First-principles data

orthorhombic NbWTi2O8 (Immm, #71) by DFT (r2SCAN) → maximum first-shell Ti–neighbour separation r_max 1.990 Å
monoclinic Zr2Ti2NbN5 (C2/m, #12), under biaxial strain of -3% in the (001) plane by DFT (r2SCAN) → maximum first-shell Ti–neighbour separation r_max 2.176 Å, out-of-plane strain ε⊥ for the (001) orientation 2.219 %